Simulation summary

Crystal; Space group; System; Functional; Remark; Result; experiment
trigonal In2AlSbAs2; P3m1; (11-20) surface plane, t_film = 8.7 Å; GGA-PBE; -; ionisation energy 4.9 eV; -
CrB-type YGe; -; (010) surface plane, t_film = 10.8 Å; PW91; -; DOS near E_F (about ±0.2 eV) 0.577 states/eV per atom; -
monoclinic K2ZnCdO3; P21; -; GGA-PBEsol; -; "reciprocal of the direction-averaged inverse hole effective mass 0.711 m_e; ΔH_mix relative to K2Cd2O3 (P21/c) and K2Zn2O3 (P21/c) -2.814 meV atom⁻¹"; -
silica; -; thin film exposing the (100) face, thickness ~10 Å, S replacing the outermost O atoms; GGA-PBE; -; CBM depth below vacuum 3.6 eV; -
L12 Cu3Pt; -; -; LDA; -; DOS near E_F (about ±0.2 eV) 0.420 states/eV per atom; -
In2AlPSb2; Imm2; (010) surface, 11.0 Å film; GGA-PBEsol; -; E_surf 0.6 J m-2; -
hexagonal tungsten mononitride; P63mc; (10-10) surface plane, t_film = 7.6 Å; GGA-PBEsol; -; work function φ 4.5 eV; WN (phase not stated): work function 5 eV
rhombohedral InAlP2; R3m; neutral V_Al center (site 2 of 4), 48-atom host supercell, chemical potentials taken from the elemental phases; GGA-PBE; -; formation energy E_f 4.9 eV; -
WC-type niobium nitride; -; (11-20) surface plane, t_film = 7.3 Å; GGA-PBEsol; -; E_surf 3.2 J m-2; -
Zr2Pt2GeSi; R3m; -; PET-OMat-S+D3(BJ) (machine-learned potential); without LO-TO splitting; highest Γ-point phonon frequency 294 cm-1; -
tetragonal Cu2AlGaS4; I-4; -; r²SCAN+D3(BJ); doubtful: it includes the strain energy of another functional's geometry; ΔH_f -0.9 eV/atom; -
rhombohedral dibarium nitride; R-3m; (11-20) surface plane, t_film = 9.8 Å; r²SCAN; -; "average distance from each atom to its closest neighbor 2.534 Å; slab thickness between the outermost nuclei 8.323 Å; minimum interatomic distance 2.455 Å"; -
orthorhombic HfSn2GeO8; Cmm2; Sb_Sn center (site 1 of 2), 1/4 substitution; GGA-PBE; -; "a-axis length 6.738 Å; b lattice parameter 6.764 Å; cell length c 6.360 Å; ⟨d⟩ from the doped site to its 6 NNs 2.114 Å; volume change per atom 1.386 %"; -
tetragonal NbNiAl2; I-4m2; (100) surface plane, t_film = 5.7 Å; GGA-PBEsol; -; "average distance from each atom to its closest neighbor 2.587 Å; slab thickness between the outermost nuclei 3.968 Å; minimum interatomic distance 2.540 Å"; -
monoclinic AsPS3; P21/c; two-dimensional (2D) nanosheet, number of layers: 4; PBE+D3(BJ); -; cleavage energy 0.4 J m-2; -
trigonal Mg3ICl5; P31m; two-dimensional (2D) nanosheet, number of layers: 2; r²SCAN+rVV10; -; ionisation energy 7.5 eV; -